Simulation summary

OFR2 run on V3Ta5 [P4/mmm], +2% biaxial strain in the (001) plane finished: N(E) within ~0.2 eV of EF = 1.679 states/eV per atom
AM05 run on monoclinic Ag2Al5 [No. 12] finished: N(E) within ~0.2 eV of EF = 0.366 states/eV per atom